Calculated properties

formula	symmetry	case	theory	activation energy of Cu's diffusion in the perfect crystal, in dynamics under a universal potential [eV]
Cu<sub>3</sub>Zn<sub>2</sub>S<sub>4</sub>	No. 6	element: Cu, temperature: 600, vacancies: 0	PET-OMAD, by classical dynamics	0.33
Cu<sub>4</sub>Hg<sub>2</sub>Cd<sub>5</sub>S<sub>9</sub>	No. 5	element: Cu, temperature: 600, vacancies: 0	PET-MAD, by classical dynamics	0.23
Ba<sub>2</sub>Cu<sub>7</sub>S<sub>6</sub>	No. 38	element: Cu, temperature: 600, vacancies: 0	PET-MAD, by classical dynamics	0.27
Cu<sub>6</sub>Ga<sub>4</sub>S<sub>9</sub>	No. 8	element: Cu, temperature: 600, vacancies: 0	PET-MAD, by classical dynamics	0.32
KCuSc<sub>2</sub>S<sub>4</sub>	No. 160	element: Cu, temperature: 600, vacancies: 0	PET-MAD, by classical dynamics	0.24